Calculated properties

rev-vdW-DF2 on r2SCAN+rVV10 geometries run on GeS2 (amorphous), reaction S-S + CH3OH → S-OCH3 + H-S of one molecule with one S-S bond, at one 2.06 Å bond picked for a low product, with the attacked S bonded to 1 S and 1 Ge, and the leaving S to 1 S and 1 Ge at an angle of 95° to the bond (remark: not checked against measurements; a learned potential made the glass) finished: insertion energy of the intact molecule from the gas phase to a site beside the bond in the empty glass = -0.36 eV